First-principles data

According to r²SCAN on r²SCAN+rVV10 geometries, a C atom (in C5H16NSi, which has no bond to the surface; bonded to 3 H and Si; C-Si 1.85 Å; one of 2 alike) of reacted SiMe3(NMe2) (turned into C5H16NSi (with H from the slab, with no bond to the surface)) on α-quartz SiO₂(101̄0) (vicinal silanol density 7.6 nm⁻²) (coverage 0.76 per nm²) (remark: other products may be lower) has a ground-state Bader charge of C of -0.80 e, a net Bader charge of the core-ionized carbon atom, core-hole charge included of -1.43 e and a Bader electrons gained by the adsorbate upon core-hole creation (overestimates the charge transfer) of 0.06.
At the RPBE on r²SCAN geometries level, Pt substituting for Zr in amorphous ZrB₂ (mean over sites) (remark: not checked against measurements; a learned potential made the glass; some hops end in hardly any well; sites were chosen for an easy hop of the host's atom) shows a jump barrier into an adjacent zirconium vacancy of 1.08 eV.
According to ωB97M-V//r²SCAN+rVV10, SiH₂I₂ on 1 ML Cl-capped Si(111) (one Cl atop each top Si) (coverage 0.87 per nm², intact) (remark: not checked against measurements) has an electronic adsorption energy ΔE_ads, exothermic negative of -0.39 eV.
At the DFT (PBEsol) level, a Co interstitial defect in θ-aluminum oxide (in the lowest form on its migration path) (remark: a rival form or path lies close; the supercell may bias an open shell's anisotropy; not checked against measurements) shows a lowest eigenvalue of the elastic dipole tensor in charge state 0 (positive for lattice expansion) of 6.2 eV, a P2 (q = 0), elastic dipole tensor eigenvalue with P1 ≤ P2 ≤ P3 (positive for expansion) of 17.0 eV and a P1 in the 0 charge state (elastic dipole principal values ordered P1 ≥ P2 ≥ P3, positive for dilatation of the crystal) of 19.3 eV.